Simulation summary

DFT-r2SCAN run on Ba3Rh3Cu2IrSn6 (space group F222) (remark: doubtful: the cell and its end members may not have kept one structure) finished: ΔH_mix relative to BaRhIrSn2 (I-4m2) and BaRhCuSn2 (I-4m2) = -2.490 meV per atom
DFT-r2SCAN run on Cd2SnGeAs4 (space group I-4), (100) slab, film thickness 6.0 Å finished: mean nearest-neighbour distance = 2.528 angstrom, slab thickness d between the centres of the outermost atoms = 5.750 angstrom, smallest interatomic separation = 2.436 angstrom
DFT-PBEsol run on Cs2CuAuCl6 (space group I4/mmm), (100) slab, film thickness 3.6 Å finished: specific surface energy = 0.16 J/m2
r2SCAN+SOC run on TiPtTe4 (space group P-3m1), neutral Te monovacancy (next to 3 Pt), 24-atom host supercell finished: near-Fermi-level density of states (DOS, window half-width ≈ 0.4 eV) = 0.514 states/eV per atom